Simulation summary

MgO, Mg-site Ga adjacent to Mg-site B, charge +2, Cs symmetry, local vibrational mode: the 4th highest of 4
functional: DFT-r2SCAN
remark: its lab check passed, but had no case like this
harmonic wavenumber: 757 cm-1
harmonic wavenumber (¹⁰B in place of ¹¹B at the defect's B): 778 cm-1

(0001) face of beta-Si3N4 carrying 6.0 NH2 sites and 6.0 NH sites per nm², band of the bend of NH bonded to Hf and Si (mixed with the motion of the slab's own bonds; one mode per cell) at the reacting site before the step N-Hf(NH2)(NMe2)2* + NH3 → N-Hf(NH2)2(NMe2)* + HNMe2 (earlier: Hf(NMe2)4 binds at N-H and loses NMe2 as HNMe2, then NH3 replaces the grafted group's NMe2 with NH2, releasing HNMe2), 1.5 nm² cell
functional: rev-vdW-DF2
remark: such values missed their lab check in r2SCAN+rVV10
harmonic wavenumber: 950 cm-1

unpassivated Ge(100) reconstructed into asymmetric dimers with p(2×2) periodicity, band of the Ge-O stretch of O bonded to Ge and Mo (one mode per cell) at the reacting site after the step MoO2Cl2 → MoO2Cl* + Cl*, 1.3 nm² cell
functional: r2SCAN+rVV10
remark: the product may have lower forms
harmonic wavenumber: 488 cm-1

α-cristobalite SiO2(101) with 4.9 single silanols per nm², band of the O-H stretch of weakly hydrogen-bonded OH bonded to Si (the lower in wavenumber of 2 such; one mode per cell) at the reacting site before the step Sn-O-H* + HfCl4 → Sn-O-HfCl3* + HCl (earlier: SnCl4 binds at O-H and loses Cl as HCl, then H2O replaces the grafted group's Cl with OH, releasing HCl (three times)), 1.6 nm² cell
functional: DFT-PBEsol
remark: such values missed their lab check in r2SCAN+rVV10
harmonic wavenumber: 3470 cm-1

hydroxylated α-Al2O3(0001), with 15.3 bridging OH per nm², band of the O-H stretch of OH bonded to two Al (the higher in wavenumber of 2 such; 3 modes per cell) at the reacting site before the step Ru(dmbd)(CO)3 → Ru(dmbd)(CO)2* + CO (dmbd = 2,3-dimethylbutadiene), 1.4 nm² cell
functional: DFT-PBEsol
remark: such values missed their lab check in r2SCAN+rVV10
harmonic wavenumber (intensity-weighted mean): 3757 cm-1

2H-WSe2 (space group P63/mmc, #194), W monovacancy adjacent to Se-site O, 2H polytype, at the measured lattice, charge -3, Cs symmetry, local vibrational mode: the 2nd highest of 4, an asymmetric W-O-W stretch
functional: DFT-r2SCAN
harmonic wavenumber: 466 cm-1
harmonic wavenumber (¹⁸O in place of ¹⁶O at the defect's O): 441 cm-1

clean β-Ga2O3(010) surface, band of the rock of CH3 bonded to Si (mixed with the antisymmetric Si-C stretch of CH3 bonded to Si; the 2nd highest in wavenumber of 3 such; 2 modes per cell) at the reacting site after the step SiMe3(NMe2) → SiMe3* + NMe2*, 1.4 nm² cell
functional: DFT-PBEsol
remark: such values missed their lab check in r2SCAN+rVV10; the product may have lower forms
harmonic wavenumber (intensity-weighted mean): 728 cm-1

Mo(110) with no preadsorbed species, band of the C-H stretch of CH3 bonded to Mo and Si (the 3rd highest in wavenumber of 3 such; one mode per cell) at the reacting site before the step F* + SiMe3* → SiMe3F (earlier: SiMe3F dissociates at its bond to F), 1.1 nm² cell
functional: rev-vdW-DF2
remark: such values missed their lab check in r2SCAN+rVV10
harmonic wavenumber: 2526 cm-1

amorphous InGaZnO4 with 6.9 OH per nm², band of the bend of OH bonded to In and Zn (the lower in wavenumber of 2 such; one mode per cell) at the reacting site before the step O-H* + O-SiH2(NEt2)* → (O)2SiH2* + HNEt2 (earlier: SiH2(NEt2)2 binds at O-H and loses NEt2 as HNEt2), 1.2 nm² cell
functional: rev-vdW-DF2
remark: such values missed their lab check in r2SCAN+rVV10; one small patch, and a learned potential made the glass; less sure, as it couples to atoms that were held
harmonic wavenumber: 671 cm-1

Co(0001) with no preadsorbed species, band of the Co-O stretch of O bonded to three Co and Mo (mixed with the Mo-O stretch of O bonded to three Co and Mo; one mode per cell) at the reacting site after the step MoOCl4 → MoOCl3* + Cl*, 0.8 nm² cell
functional: rev-vdW-DF2
remark: such values missed their lab check in r2SCAN+rVV10; the product may have lower forms
harmonic wavenumber: 543 cm-1

Si(111) covered with hydrogen except at the reacting site, band of the Ge-H stretch of GeH bonded to three Si (one mode per cell) at the reacting site before the step Cl* + H* → HCl(g) (at two neighbouring top atoms (Ge-Cl and Ge-H)), 1.2 nm² cell
functional: rev-vdW-DF2
harmonic wavenumber: 1989 cm-1

zinc-blende InP (space group F-43m), O on P's site next to a vacancy of In, charge -2, C3v symmetry, local vibrational mode: the highest of 2, 2-fold degenerate
functional: HSE06 at r2SCAN's lattice
remark: the cell may be too small
harmonic wavenumber (64-site cell, one k-point): 423 cm-1

hydroxylated cubic bixbyite In2O3(111) at a bridging OH coverage of 3.4 per nm², band of the rock of CH3 bonded to Si (mixed with the antisymmetric Si-C stretch of CH3 bonded to Si; the 3rd highest in wavenumber of 3 such; 2 modes per cell) at the reacting site after the step O-H* + SiMe3(NMe2) → O-SiMe3* + HNMe2, 1.8 nm² cell
functional: DFT-PBEsol
remark: such values missed their lab check in r2SCAN+rVV10; the product may have lower forms
harmonic wavenumber (intensity-weighted mean): 650 cm-1

zinc-blende GaAs (space group F-43m), As on Ga's site next to Be on Ga's site, charge 0, Cs symmetry, local vibrational mode: the 3rd highest of 3
functional: RPBE at r2SCAN's lattice
harmonic wavenumber (64-site cell, one k-point): 487 cm-1

clean Si0.5Ge0.5(001)-(2×1) surface, band of the symmetric C-H stretch of CH3 bonded to Si (one mode per cell) at the reacting site after the step SiH3CH3(g) → SiH2CH3* + H* (at the two atoms of one dimer (bare Si and bare Si)), 2.5 nm² cell
functional: rev-vdW-DF2
remark: the product may have lower forms
harmonic wavenumber: 2935 cm-1

bare monoclinic HfO2(-111), band of the symmetric Si-C stretch of CH3 bonded to Si (one mode per cell) at the reacting site after the step SiMe2(NMe2)2 → SiMe2(NMe2)* + NMe2*, 1.3 nm² cell
functional: DFT-PBEsol
remark: such values missed their lab check in r2SCAN+rVV10; the product may have lower forms
harmonic wavenumber: 677 cm-1

hydroxylated monoclinic ZrO2(001) (bridging OH density 7.5 nm⁻²), band of the symmetric Zr-O stretch of OH bonded to Hf and two Zr (one mode per cell) at the reacting site after the step O-H* + HfCl4 → O-HfCl3* + HCl, 1.1 nm² cell
functional: r2SCAN+rVV10
remark: such values missed their lab check in r2SCAN+rVV10; the product may have lower forms; less sure, as it couples to atoms that were held
harmonic wavenumber: 412 cm-1
harmonic wavenumber with D in place of H: 390 cm-1

Ru(0001) with no preadsorbed species, band of the torsion of CH3 bonded to three Ru (one mode per cell) at the reacting site after the step AlMe2(OiPr) → AlMe(OiPr)* + Me*, 1.0 nm² cell
functional: DFT-PBEsol
remark: such values missed their lab check in r2SCAN+rVV10; the product may have lower forms
harmonic wavenumber: 495 cm-1

bare Ir(111), band of the rock of CH3 bonded to C (mixed with the bend of CH bonded to two C and Ir; 3 modes per cell) at the reacting site after the step Pt(MeCp)Me3 → Pt(MeCp)Me2* + Me*, 1.0 nm² cell
functional: DFT-PBEsol
remark: such values missed their lab check in r2SCAN+rVV10; other bonds also changed, which the equation doesn't show; the product may have lower forms
harmonic wavenumber (intensity-weighted mean): 961 cm-1

cubic Y2O3 (space group Ia-3, #206), Y-site Zr adjacent to Y-site Si, charge 0, C1 symmetry, local vibrational mode: the 2nd highest of 3, mainly a stretch of O-Si
functional: RPBE at r2SCAN's lattice
remark: its lab check passed, but had no case like this
harmonic wavenumber: 733 cm-1

bare Al(111), band of the antisymmetric C-H stretch of CH3 bonded to Si (6 modes per cell) at the reacting site before the step SiMe3* → SiMe2* + Me* (earlier: SiMe3(NMe2) dissociates at its bond to NMe2), 1.1 nm² cell
functional: DFT-PBEsol
remark: such values missed their lab check in r2SCAN+rVV10
harmonic wavenumber (intensity-weighted mean): 2998 cm-1

3C-SiC (space group F-43m, #216), C antisite on the Si site adjacent to a C antisite on the Si site, 3C polytype, charge +2, Cs symmetry, local vibrational mode: the 3rd highest of 6
functional: HSE06 at r2SCAN's lattice
remark: the structure may be metastable in r2SCAN; may lie within the host's longitudinal optical band
harmonic wavenumber: 1041 cm-1

Rh(111) with no preadsorbed species, band of the skeletal bend at C bonded to Ni and O (mixed with the skeletal bend at Ni bonded to three C and three Rh; 2 modes per cell) at the reacting site after the step Ni(CO)4 → Ni(CO)3* + CO*, 1.0 nm² cell
functional: rev-vdW-DF2
remark: such values missed their lab check in r2SCAN+rVV10; the product may have lower forms
harmonic wavenumber (intensity-weighted mean): 394 cm-1

2H-MoS2 (space group P63/mmc, #194), H in an interstitial position adjacent to S-site Cl, 2H polytype, at the measured lattice, charge -1, Cs symmetry, local vibrational mode: the 3rd highest of 4
functional: DFT-PBEsol
harmonic wavenumber (72-site cell, one k-point): 768 cm-1